{"formula": "calcium imide", "sg": "R3m", "xc": "DFT-r2SCAN", "maximum eigenvalue of the hole effective-mass tensor [m0]": 0.94, "splitting between the top two valence bands at the VBM [eV]": 0.00, "minimum CB to CB+1 separation ΔE_min around the CBM [eV]": 4.19, "minimum splitting between the top two valence bands near the VBM [eV]": 0.00}
{"formula": "K2BaSnTe4", "sg": "I-42m", "xc": "r2SCAN+rVV10", "maximum eigenvalue of the hole effective-mass tensor [m0]": 4.12, "splitting between the top two valence bands at the VBM [eV]": 0.25, "minimum CB to CB+1 separation ΔE_min around the CBM [eV]": 1.57, "minimum splitting between the top two valence bands near the VBM [eV]": 0.17, "energy of the lowest opposite-spin conduction state above the conduction band minimum [eV]": 0.00, "magnitude of the exchange splitting of the valence band edge [eV]": 0.00}